PBE0-D3(BJ) on r2SCAN+rVV10 geometries run on amorphous Si36N22C28H54 (SiCN:H, [H] = 39 at.%), one Ar atom, most favorable site in one cell, center to nearest glass atom 2.36 Å before insertion, shortest contact after insertion 2.39 Å for Ar–H (remark: not checked against measurements; the glass is a bond-switching model) finished: binding energy of the dissolved species in the host (free gas as zero, negative if bound) = -0.09 eV
r2SCAN+rVV10 run on amorphous ZrO2, one N2 molecule, at one cell's lowest site, centred 2.06 Å from the nearest atom of the undisturbed glass, closest contact N to O 2.41 Å (remark: not checked against measurements; a learned potential made the glass; bonds of the glass change; for the intact gas, which may also react with the glass) finished: binding energy of the dissolved species in the host (free gas as zero, negative if bound) = 1.07 eV, E_sol(with ZPE) − E_sol(without ZPE) = 0.07 eV
PBE0-D3(BJ) on r2SCAN+rVV10 geometries run on TiO2 with an amorphous structure, one Ne atom, most favorable site in one cell, center to nearest glass atom 2.27 Å before insertion, shortest contact after insertion 2.43 Å for Ne–O (remark: not checked against measurements; a learned potential made the glass) finished: binding energy of the dissolved species in the host (free gas as zero, negative if bound) = 0.36 eV
PBE0-D3(BJ) on r2SCAN+rVV10 geometries run on amorphous Al3O3N, one Ar atom, at one cell's lowest site, centred 2.08 Å from the nearest atom of the undisturbed glass, closest contact Ar to Al 2.39 Å (remark: not checked against measurements; a learned potential made the glass) finished: binding energy of the dissolved species in the host (free gas as zero, negative if bound) = 2.21 eV
RPBE on r2SCAN geometries run on tetragonal Ta4N5 (I4/m, #87), silicon interstitial (Si_i) (remark: not checked against measurements) finished: dissolution energy of Si, referenced to bulk Si = 2.85 eV
r2SCAN+rVV10 on r2SCAN geometries run on an extra Sn atom in hydrogenated amorphous silicon nitride (SiN:H) with 20% H, charge +1, Fermi level at mid-gap, mean over cells' lowest sites (remark: not checked against measurements; the glass is a bond-switching model; the guest binds to a flaw of the glass in some cells) finished: E_sol (ref. bulk Sn) = 2.14 eV, solution energy relative to an isolated Sn atom = -1.24 eV
rev-vdW-DF2 on r2SCAN+rVV10 geometries run on hydrogenated amorphous silicon carbide (SiC:H) with 42% H (modelled as Si40C44H60), one Ar atom, at one cell's lowest site, centred 2.85 Å from the nearest atom of the undisturbed glass, closest contact Ar to H 2.86 Å (remark: not checked against measurements; the glass is a bond-switching model) finished: binding energy of the dissolved species in the host (free gas as zero, negative if bound) = -0.30 eV
rev-vdW-DF2 on r2SCAN+rVV10 geometries run on amorphous HfAl2O5, one H2O molecule, at one cell's lowest site, centred 1.98 Å from the nearest atom of the undisturbed glass, closest contact H to O 1.50 Å (remark: not checked against measurements; a learned potential made the glass; for the intact gas, which may also react with the glass) finished: binding energy of the dissolved species in the host (free gas as zero, negative if bound) = -0.94 eV
r2SCAN on r2SCAN+rVV10 geometries run on Al2SiO5 with an amorphous structure, one triplet O2 molecule, most favorable site in one cell, center to nearest glass atom 2.49 Å before insertion, shortest contact after insertion 2.22 Å for O–Al (remark: not checked against measurements; a learned potential made the glass; the search can miss sites where the gas takes an electron or reacts) finished: binding energy of the dissolved species in the host (free gas as zero, negative if bound) = 0.28 eV
PBEsol on r2SCAN geometries run on Ru interstitial in a-Nb2O5, total charge +2, EF halfway between the band edges, sample mean over cells with the metal at each cell's lowest-energy site (remark: not checked against measurements; a learned potential made the glass; the glass settled further in some cells) finished: E_sol (ref. bulk Ru) = 0.17 eV, solution energy relative to an isolated Ru atom = -7.59 eV
PBEsol on r2SCAN geometries run on orthorhombic TiSi2 (titanium disilicide) (Fddd, #70), nickel-on-silicon substitution (Ni_Si), element-rich limits at μi = μi(pure element) or where a vacancy formation energy reaches zero, other compounds neglected (remark: not checked against measurements) finished: defect formation energy of dissolved Ni, Ti-rich chemical potentials, bulk Ni reference = 0.33 eV, defect formation energy of dissolved Ni, Si-rich chemical potentials, bulk Ni reference = 1.34 eV
optB86b-vdW on r2SCAN geometries run on tetragonal Ta4N3 (I4/mmm, #139), tungsten-on-tantalum substitution (W_Ta), ordered alloy, preferred inequivalent site, μ upper bounds from elemental references or spontaneous vacancy formation, without competing compounds (remark: not checked against measurements) finished: defect formation energy of dissolved W, Ta-rich chemical potentials, bulk W reference = 1.09 eV, defect formation energy of dissolved W, N-rich chemical potentials, bulk W reference = 0.30 eV
r2SCAN+rVV10 run on a-SiO2 (normal density, bond-switching model), one CO2 molecule, most favorable site in one cell, center to nearest glass atom 2.85 Å before insertion, shortest contact after insertion 2.87 Å for C–O (remark: not checked against measurements; the glass is a bond-switching model) finished: binding energy of the dissolved species in the host (free gas as zero, negative if bound) = -0.47 eV, E_sol(with ZPE) − E_sol(without ZPE) = 0.02 eV
r2SCAN on r2SCAN+rVV10 geometries run on silicon oxycarbide (amorphous, 9 at% C, 0 at% H, model formula Si42C10O64), one N2 molecule, most favorable site in one cell, center to nearest glass atom 3.27 Å before insertion, shortest contact after insertion 3.07 Å for N–O (remark: not checked against measurements; the glass is a bond-switching model; for the intact gas, which may also react with the glass) finished: binding energy of the dissolved species in the host (free gas as zero, negative if bound) = -0.07 eV
PBEsol on rescaled r2SCAN geometries run on hexagonal Ti2AlN (P63/mmc, #194), hydrogen interstitial (H_i), H at its most stable position, relative to H2 gas (remark: not checked against measurements) finished: solution energy without ZPE correction = -0.09 eV, solution energy with zero-point vibrational energy (ZPVE) evaluated at the r2SCAN level = -0.05 eV
optB86b-vdW on r2SCAN geometries run on WN (Pm-3m), interstitial Mn (remark: not checked against measurements) finished: dissolution energy of Mn, referenced to bulk Mn = -0.07 eV